According to r2SCAN, a (110)-oriented PtGaGe surface [No. 216] (t_film = 10.5 Å) (remark: doubtful) has a density of states within about 0.2 eV of the Fermi energy of 0.354 states/eV per atom.